Computed values

Task: estimate the DFT (r2SCAN) result for F on O's site in amorphous In-Ga-Zn oxide (In:Ga:Zn = 1:3:2) (at an O site originally bonded to Ga at 1.84 Å, Ga at 1.85 Å, Zn at 1.99 Å) (remark: a learned potential made the glass; not checked against measurements; one site in one model; the ion has left its site, so it's more like an interstitial near a neutral vacancy).
Answer: transition level below conduction band (+1/-1) -0.41 eV

Task: estimate the ωB97M-V//ωB97X-D3(BJ) result for the gas-phase dissociation TiCpH⁻ → TiH + Cp⁻ (remark: not checked against measurements; a ground state's spin is unsure; more diffuse functions might bind the anion more).
Answer: dissociation energy at 0 K 2.76 eV

Task: estimate the optB88-vdW//rev-vdW-DF2 result for the reaction HI* + O* → OH* + I* on Si-terminated hexagonal MoSi2(10-11) (remark: the same calculation in rev-vdW-DF2 missed its lab check).
Answer: activation barrier from the separately adsorbed reactants 0.13 eV

Q: What does transition-state theory on r2SCAN+rVV10 give for one Kr atom in Si40C44H60 model of a-SiC:H at 42 at% H (at the migration bottleneck of one glass model, centred 1.01 Å from the nearest atom before gas insertion, tightest contact 2.29 Å from guest Kr to host H) (remark: not checked against measurements; the glass is a bond-switching model; uncertain by an order of magnitude or more; a real film may be far more permeable)?
A: The log10 of the permeability in mol/(m s Pa) (that cell's, dilute gas, 25 °C) is -68.9, the log10 of the permeability in mol/(m s Pa) (that cell's, dilute gas, 200 °C) is -48.8 and the log10 of the permeability in mol/(m s Pa) (that cell's, dilute gas, 400 °C) is -38.6.

Task: estimate the r2SCAN ΔSCF on r2SCAN+rVV10 geometries result for an F atom (in F3S; bonded to S; one of 3 alike) of reacted SF6 (split into F3S (on Co) and 3 × F (on Si)) on clean CoSi2(111) with the surface stacking sequence Si/Co/Si (surface concentration Γ = 0.91 nm⁻²) (remark: not checked against measurements; other products may be lower).
Answer: core-level F 1s binding-energy shift (relative to F bonded to S in gaseous SF6, after adding the adsorbate-free surface's work function) -3.20 eV, initial-state part of the F 1s shift (relative to F bonded to S in gaseous SF6, after adding the adsorbate-free surface's work function) 0.47 eV and final-state (screening) part of the F 1s shift (relative to F bonded to S in gaseous SF6, after adding the adsorbate-free surface's work function) -3.67 eV

Q: What does LDA on r2SCAN geometries give for 1/2[1-10](111) slip in zinc sulphide (ZnS) [F-43m] (shuffle-type slip plane) (remark: not checked against measurements)?
A: The unstable stacking fault energy (relaxed only along the normal) is 995 mJ/m².

Q: What does r2SCAN+rVV10 give for an unsupported 4-cation-layer slab model of the rutile (P42/mnm) GeO2 (110) surface (+2% in-plane biaxial strain, unpassivated) (remark: not checked against measurements)?
A: The effective coordination number in cation layer 1 (counted from the surface, mean of both faces) is 5.2 and the effective coordination number in cation layer 2 (counted from the surface, mean of both faces) is 5.9.

Q: What does r2SCAN+rVV10 give for the ligand transfer F* + AlCl(CH3)2 → CH3* + AlFCl(CH3), which hands CH3 to a top Li atom (originally bonded to 5 F) on LiF(100) (1.18 nm² cell)?
A: The length of the new C-Li bond in the product is 2.34 Å.

Task: estimate the rev-vdW-DF2 result for the SiH3SiH2SiH2* fragmentation step giving SiH3SiH2* + SiH2* on a NiSi(111) slab with an Ni/Si mixed termination (remark: not checked against measurements).
Answer: reaction energy (each species adsorbed separately) -0.64 eV

Q: What does DFT (PBEsol) give for Nb incorporated on the Ga sublattice (Nb(Ga)) in wurtzite gallium nitride (charge state +2) (remark: from a small supercell, whose images affect the defect strongly)?
A: The distance from Nb to N (the 4 nearest N) is 1.95 Å and the stretching force constant between Nb and N (the 4 nearest N) is 16.3 eV/Å².

Task: estimate the scalar-relativistic r2SCAN result for an isolated pair of neutral B and Si atoms (lowest electronic state found, spin-unrestricted).
Answer: net number of unpaired spins (0.7 Å apart) 1, net number of unpaired spins (0.8 Å apart) 1, net number of unpaired spins (0.9 Å apart) 1, net number of unpaired spins (1 Å apart) 1, net number of unpaired spins (1.1 Å apart) 1 and net number of unpaired spins (1.2 Å apart) 1

Task: estimate the r2SCAN+rVV10 result for the reaction Si(nPr)(OMe)3 → SiC5H13O2* + CH2O* + H* (in which further bonds part too; Si(nPr)(OMe)3 = trimethoxy(propyl)silane) on Mo(110) (clean surface) (surface cell area 1.12 nm²) (remark: this method missed its lab check on barriers; the adsorbed molecule has a nearly broken bond).
Answer: activation barrier (from the adsorbed state) 0.44 eV